Calculated properties

1. Br8 I1 Pa2 (C2/m): r2SCAN+rVV10 m*_DOS (electrons) 5.3 m_e, effective density of states in the conduction band at 300 K 3.1e+20 cm⁻³, spacing of the two lowest conduction bands in the spin channel of the CBM 0.18 eV, separation between the spin-up and spin-down conduction band minima 0.49 eV, effective mass of holes 25 m_e, m_dh* 10 m_e
2. gamma′-GaSe (R-3m): r2SCAN+rVV10 m*_DOS (electrons) 0.15 m_e, effective density of states in the conduction band at 300 K 1.5e+18 cm⁻³, spacing of the two lowest CBs 1.23 eV, effective mass of holes 0.36 m_e, m_dh* 0.68 m_e, effective density of states for holes at T = 300 K 1.4e+19 cm⁻³; vs observed: GaSe (phase not stated): hole mass 0.5 m_e (density-of-states, approximate value, p-type, Hall constant)
3. Bi1 O24 P6 Ta3 (R3): DFT (r2SCAN) m*_DOS (electrons) 6.9 m_e, effective density of states in the conduction band at 300 K 4.6e+20 cm⁻³, spacing of the two lowest CBs 0.00 eV, effective mass of holes 22 m_e, m_dh* 15 m_e, effective density of states for holes at T = 300 K 1.5e+21 cm⁻³
4. Mg1 O3 Sn1 (I4/mcm): DFT (r2SCAN) m*_DOS (electrons) 0.26 m_e, effective density of states in the conduction band at 300 K 3.4e+18 cm⁻³, spacing of the two lowest CBs 2.64 eV, effective mass of holes 2.3 m_e, m_dh* 15 m_e, effective density of states for holes at T = 300 K 1.5e+21 cm⁻³
5. ZnBe2F6 (C2/c): DFT (r2SCAN) m*_DOS (electrons) 0.70 m_e, effective density of states in the conduction band at 300 K 1.5e+19 cm⁻³, spacing of the two lowest CBs 2.77 eV, effective mass of holes 6.2 m_e, m_dh* 11 m_e, effective density of states for holes at T = 300 K 9.2e+20 cm⁻³
6. Na3 Pu2 Te6 Y1 (C2/m): r2SCAN+rVV10 m*_DOS (electrons) 12 m_e, effective density of states in the conduction band at 300 K 1.1e+21 cm⁻³, spacing of the two lowest conduction bands in the spin channel of the CBM 0.00 eV, effective mass of holes 0.70 m_e, m_dh* 0.87 m_e, effective density of states for holes at T = 300 K 2e+19 cm⁻³
7. Au2 Fr1 K1 (Amm2): DFT (r2SCAN) m*_DOS (electrons) 0.40 m_e, effective density of states in the conduction band at 300 K 6.4e+18 cm⁻³, spacing of the two lowest CBs 1.70 eV, effective mass of holes 0.49 m_e, m_dh* 0.76 m_e, effective density of states for holes at T = 300 K 1.7e+19 cm⁻³
8. Ag1 F6 Ir1 (R-3): DFT (r2SCAN) m*_DOS (electrons) 12 m_e, effective density of states in the conduction band at 300 K 9.8e+20 cm⁻³, spacing of the two lowest conduction bands in the spin channel of the CBM 0.01 eV, effective mass of holes 15 m_e, m_dh* 17 m_e, effective density of states for holes at T = 300 K 1.7e+21 cm⁻³
9. LiPbPaS4 (Imma): r2SCAN+rVV10 m*_DOS (electrons) 8.2 m_e, effective density of states in the conduction band at 300 K 5.9e+20 cm⁻³, spacing of the two lowest CBs 0.06 eV, effective mass of holes 1.1 m_e, m_dh* 4.8 m_e, effective density of states for holes at T = 300 K 2.6e+20 cm⁻³
10. Cs2BaTa2O7 (I4/mmm): DFT (r2SCAN) m*_DOS (electrons) 1.1 m_e, effective density of states in the conduction band at 300 K 2.9e+19 cm⁻³, spacing of the two lowest CBs 0.08 eV, effective mass of holes 3.3 m_e, m_dh* 6.4 m_e, effective density of states for holes at T = 300 K 4.1e+20 cm⁻³
11. C1 Cs1 N5 O2 (C2/c): DFT (r2SCAN) m*_DOS (electrons) 19 m_e, effective density of states in the conduction band at 300 K 2.1e+21 cm⁻³, spacing of the two lowest CBs 0.00 eV, m_dh* 33 m_e, effective density of states for holes at T = 300 K 4.8e+21 cm⁻³, energy offset between the first and second valence bands 0.00 eV
12. C12H17ClN3O6 (Fdd2): r2SCAN+rVV10 m*_DOS (electrons) 6.0 m_e, effective density of states in the conduction band at 300 K 3.7e+20 cm⁻³, spacing of the two lowest conduction bands in the spin channel of the CBM 0.24 eV, effective mass of holes 23 m_e, m_dh* 13 m_e, effective density of states for holes at T = 300 K 1.2e+21 cm⁻³
13. Ag1 Ca2 Sb1 Se4 (P2/m): r2SCAN+rVV10 m*_DOS (electrons) 0.44 m_e, effective density of states in the conduction band at 300 K 7.3e+18 cm⁻³, spacing of the two lowest CBs 0.63 eV, effective mass of holes 0.62 m_e, m_dh* 1.3 m_e, effective density of states for holes at T = 300 K 3.7e+19 cm⁻³
14. LiAcCd2O4 (Cmcm): DFT (r2SCAN) m*_DOS (electrons) 0.28 m_e, effective density of states in the conduction band at 300 K 3.6e+18 cm⁻³, spacing of the two lowest CBs 1.78 eV, effective mass of holes 1.8 m_e, m_dh* 3.1 m_e, effective density of states for holes at T = 300 K 1.4e+20 cm⁻³
15. minrecordite CaZn(CO3)2: DFT (r2SCAN) m*_DOS (electrons) 1.1 m_e, effective density of states in the conduction band at 300 K 3e+19 cm⁻³, spacing of the two lowest CBs 0.74 eV, effective mass of holes 2.7 m_e, m_dh* 7.1 m_e, effective density of states for holes at T = 300 K 4.7e+20 cm⁻³
16. In1 La2 Na1 Se4 (P2/m): r2SCAN+rVV10 m*_DOS (electrons) 1.1 m_e, effective density of states in the conduction band at 300 K 2.8e+19 cm⁻³, spacing of the two lowest CBs 0.05 eV, effective mass of holes 0.33 m_e, m_dh* 0.33 m_e, effective density of states for holes at T = 300 K 4.7e+18 cm⁻³
17. Br1 La1 Tl1 (P-3m1): r2SCAN+rVV10 m*_DOS (electrons) 1.9 m_e, effective density of states in the conduction band at 300 K 6.3e+19 cm⁻³, spacing of the two lowest CBs 0.64 eV, effective mass of holes 0.76 m_e, m_dh* 0.70 m_e, effective density of states for holes at T = 300 K 1.5e+19 cm⁻³
18. C14H14O5 (P-1): r2SCAN+rVV10 m*_DOS (electrons) 6.0 m_e, effective density of states in the conduction band at 300 K 3.6e+20 cm⁻³, spacing of the two lowest CBs 0.32 eV, effective mass of holes 5.6 m_e, m_dh* 7.6 m_e, effective density of states for holes at T = 300 K 5.2e+20 cm⁻³
19. Rb2CuCoF6 (Cmmm): r2SCAN+U m*_DOS (electrons) 9.8 m_e, effective density of states in the conduction band at 300 K 7.7e+20 cm⁻³, spacing of the two lowest conduction bands in the spin channel of the CBM 2.50 eV, effective mass of holes 7.3 m_e, m_dh* 8.7 m_e, effective density of states for holes at T = 300 K 6.4e+20 cm⁻³
20. Cs1 Mo2 O8 Pu1 (P-3m1): DFT (r2SCAN) m*_DOS (electrons) 7.3 m_e, effective density of states in the conduction band at 300 K 5e+20 cm⁻³, spacing of the two lowest conduction bands in the spin channel of the CBM 0.00 eV, separation between the spin-up and spin-down conduction band minima 0.39 eV, m_dh* 25 m_e, effective density of states for holes at T = 300 K 3.1e+21 cm⁻³
21. Mn1 Ra1 S2 (Cmcm): r2SCAN+rVV10 m*_DOS (electrons) 0.78 m_e, effective density of states in the conduction band at 300 K 1.7e+19 cm⁻³, spacing of the two lowest conduction bands in the spin channel of the CBM 0.26 eV, effective mass of holes 2.6 m_e, m_dh* 5.2 m_e, effective density of states for holes at T = 300 K 3e+20 cm⁻³
22. F4 Na1 Rh1 (P21/c): DFT (r2SCAN) m*_DOS (electrons) 7.4 m_e, effective density of states in the conduction band at 300 K 5e+20 cm⁻³, spacing of the two lowest CBs 0.96 eV, effective mass of holes 11 m_e, m_dh* 17 m_e, effective density of states for holes at T = 300 K 1.8e+21 cm⁻³
23. Ta3SeI7 (P63mc): r2SCAN+rVV10 m*_DOS (electrons) 1.2 m_e, effective density of states in the conduction band at 300 K 3.3e+19 cm⁻³, spacing of the two lowest CBs 0.24 eV, effective mass of holes 11 m_e, m_dh* 14 m_e, effective density of states for holes at T = 300 K 1.4e+21 cm⁻³
24. Na6 O5 Pb1 (I4mm): DFT (r2SCAN) m*_DOS (electrons) 0.37 m_e, effective density of states in the conduction band at 300 K 5.8e+18 cm⁻³, spacing of the two lowest CBs 3.56 eV, effective mass of holes 4.0 m_e, m_dh* 4.7 m_e, effective density of states for holes at T = 300 K 2.6e+20 cm⁻³
25. K2 Mg1 O6 Se2 (R-3m): DFT (r2SCAN) m*_DOS (electrons) 8.8 m_e, effective density of states in the conduction band at 300 K 6.5e+20 cm⁻³, spacing of the two lowest CBs 0.26 eV, effective mass of holes 6.4 m_e, m_dh* 16 m_e, effective density of states for holes at T = 300 K 1.5e+21 cm⁻³
26. Cs2SrCo3F12 (C2/m): r2SCAN+U m*_DOS (electrons) 20 m_e, effective density of states in the conduction band at 300 K 2.3e+21 cm⁻³, spacing of the two lowest conduction bands in the spin channel of the CBM 0.05 eV, separation between the spin-up and spin-down conduction band minima 0.03 eV, m_dh* 16 m_e, effective density of states for holes at T = 300 K 1.5e+21 cm⁻³
27. Na5Nb2F13 (C2/m): DFT (r2SCAN) m*_DOS (electrons) 20 m_e, effective density of states in the conduction band at 300 K 2.3e+21 cm⁻³, spacing of the two lowest conduction bands in the spin channel of the CBM 0.00 eV, m_dh* 27 m_e, effective density of states for holes at T = 300 K 3.5e+21 cm⁻³, valence-band separation E_v1 − E_v2 within the VBM spin channel 0.00 eV
28. Ac1 Ca1 Li1 Se3 (P21/m): r2SCAN+rVV10 m*_DOS (electrons) 0.87 m_e, effective density of states in the conduction band at 300 K 2e+19 cm⁻³, spacing of the two lowest CBs 0.27 eV, effective mass of holes 0.98 m_e, m_dh* 1.2 m_e, effective density of states for holes at T = 300 K 3.2e+19 cm⁻³
29. Rb2 S1 Se2 Si1 (C2/m): r2SCAN+rVV10 m*_DOS (electrons) 1.1 m_e, effective density of states in the conduction band at 300 K 2.8e+19 cm⁻³, spacing of the two lowest CBs 0.67 eV, effective mass of holes 3.3 m_e, m_dh* 5.0 m_e, effective density of states for holes at T = 300 K 2.8e+20 cm⁻³
30. Zn2CoF6 (C2/c): r2SCAN+U m*_DOS (electrons) 0.49 m_e, effective density of states in the conduction band at 300 K 8.5e+18 cm⁻³, spacing of the two lowest conduction bands in the spin channel of the CBM 0.51 eV, m_dh* 25 m_e, effective density of states for holes at T = 300 K 3.1e+21 cm⁻³, valence-band separation E_v1 − E_v2 within the VBM spin channel 0.00 eV
31. Ac2 Co1 O6 Zn1 (R-3): r2SCAN+U m*_DOS (electrons) 0.74 m_e, effective density of states in the conduction band at 300 K 1.6e+19 cm⁻³, spacing of the two lowest conduction bands in the spin channel of the CBM 0.50 eV, effective mass of holes 1.2 m_e, m_dh* 6.5 m_e, effective density of states for holes at T = 300 K 4.1e+20 cm⁻³
32. F5 Tl1 Zn2 (Cmcm): DFT (r2SCAN) m*_DOS (electrons) 1.3 m_e, effective density of states in the conduction band at 300 K 3.5e+19 cm⁻³, spacing of the two lowest CBs 0.59 eV, effective mass of holes 3.0 m_e, m_dh* 6.3 m_e, effective density of states for holes at T = 300 K 4e+20 cm⁻³